Calculated properties

formula  symmetry  system  method  remark  result
aluminium niobate  I-4m2  -  PBEsol  doubtful  harmonic average of the effective mass of holes over crystal directions 2.579 m_e
NaSbSeTe  R3m  -  PBEsol  doubtful  harmonic average of the effective mass of holes over crystal directions 0.458 m_e
Ga2AlInO6  R3  -  r2SCAN  -  harmonic average of the effective mass of holes over crystal directions 1.702 m_e; energy of mixing ΔE_mix (reference states: GaAlO3 and GaInO3, both in space group R32) 4.769 meV/atom
germanium(IV) sulfide  P4_2/nmc  -  r2SCAN+D3(BJ)  -  harmonic average of the effective mass of holes over crystal directions 1.167 m_e
Sr2HfSnO6  I4/m  -  PBEsol  doubtful  harmonic average of the effective mass of holes over crystal directions 2.093 m_e
Cd5HgS3Te2Se  Pm  -  mBJ  -  harmonic average of the effective mass of holes over crystal directions 0.401 m_e
ScSb3Se2Te4  Pm  -  rev-vdW-DF2  -  harmonic average of the effective mass of holes over crystal directions 0.193 m_e
In2TeSe  R3m  nanosheet, 1 layer  r2SCAN+D3(BJ)  -  harmonic average of the effective mass of holes over crystal directions 0.239 m_e
Ca2TiMn2O8  C2/m  -  r2SCAN  doubtful  harmonic average of the effective mass of holes over crystal directions 5.623 m_e
HfSn2SiO8  P-1  -  PBE  doubtful  harmonic average of the effective mass of holes over crystal directions 2.358 m_e
Mg2Cd2HgTe2Se3  P1  -  r2SCAN  -  harmonic average of the effective mass of holes over crystal directions 0.320 m_e; energy of mixing ΔE_mix (reference states: Mg2Cd2HgTe5 and Mg2Cd2HgSe5, both in space group C2) 19.67 meV/atom
ScInO3  R-3  -  r2SCAN+rVV10  -  harmonic average of the effective mass of holes over crystal directions 1.836 m_e; arithmetic mean of the Voigt and Reuss shear moduli 77.96 GPa; aggregate Young's modulus Y (VRH) 205.4 GPa; elastic stiffness coefficient c11 318.7 GPa; elastic stiffness coefficient c12 164.3 GPa
Ba3Zr2TiO9  P-3m1  -  PBE  doubtful  harmonic average of the effective mass of holes over crystal directions 1.264 m_e
BaSr2Sn3O9  P-3m1  -  LDA  doubtful  harmonic average of the effective mass of holes over crystal directions 0.955 m_e
Al12P9SbAs2  Cm  -  mBJ  -  harmonic average of the effective mass of holes over crystal directions 0.388 m_e
InAlO3  R3c  -  revPBE+D3(BJ)  -  harmonic average of the effective mass of holes over crystal directions 2.838 m_e
LaGe2TaO8  I-4m2  -  r2SCAN+D3(BJ)-ATM  doubtful  harmonic average of the effective mass of holes over crystal directions 0.850 m_e
Li2TaNbO6  C2  -  PBEsol  doubtful  harmonic average of the effective mass of holes over crystal directions 1.435 m_e
WMoS2Te2  Cm  sheet, 2 layers  rev-vdW-DF2  -  harmonic average of the effective mass of holes over crystal directions 1.816 m_e
Cd2I3Cl  R-3m  nanosheet, 1 layer  MS2  doubtful  harmonic average of the effective mass of holes over crystal directions 0.612 m_e
NaLaZrTiO6  P2/m  -  PBE  doubtful  harmonic average of the effective mass of holes over crystal directions 1.600 m_e
CdMg3O4  Amm2  -  PBEsol  -  harmonic average of the effective mass of holes over crystal directions 1.239 m_e; arithmetic mean of the Voigt and Reuss shear moduli 29.96 GPa; aggregate Young's modulus Y (VRH) 82.23 GPa; highest zone-center phonon frequency of the computed cell 593.8 cm^-1; polycrystalline Poisson's ratio ν (Hill average) 0.372; aggregate compressional wave velocity V_P 6.203 km s⁻¹
Na2Li2SeS3  P3m1  -  PBE+D3  -  harmonic average of the effective mass of holes over crystal directions 1.177 m_e
Ag4Zn2Si2S7O  P1  -  r2SCAN  doubtful  harmonic average of the effective mass of holes over crystal directions 1.815 m_e
Cd2ZnTe3  Pm  -  PBEsol+D3  -  harmonic average of the effective mass of holes over crystal directions 0.193 m_e
In2SeS  R3m  -  PBE+D3  -  harmonic average of the effective mass of holes over crystal directions 0.212 m_e
Al2AsSb  R3m  -  SCAN  -  harmonic average of the effective mass of holes over crystal directions 0.206 m_e
Li3Ag2F5  Immm  -  vdW-DF  doubtful  harmonic average of the effective mass of holes over crystal directions 5.518 m_e
Zr4N4Cl3Br  -  sheet  r2SCAN+D3(BJ)-ATM  -  harmonic average of the effective mass of holes over crystal directions 0.499 m_e
B2PN  Cm  -  LDA  -  harmonic average of the effective mass of holes over crystal directions 0.480 m_e; arithmetic mean of the Voigt and Reuss shear moduli 207.3 GPa; aggregate Young's modulus Y (VRH) 482.5 GPa; highest zone-center phonon frequency of the computed cell 996.3 cm^-1; energy of mixing ΔE_mix (reference states: BN and BP, both in space group P63mc) 525.3 meV/atom; polycrystalline Poisson's ratio ν (Hill average) 0.164
Mg2Zn5CdO8  P1  -  AM05  -  harmonic average of the effective mass of holes over crystal directions 0.705 m_e
ScInN2  C2/m  -  WC  doubtful  harmonic average of the effective mass of holes over crystal directions 0.580 m_e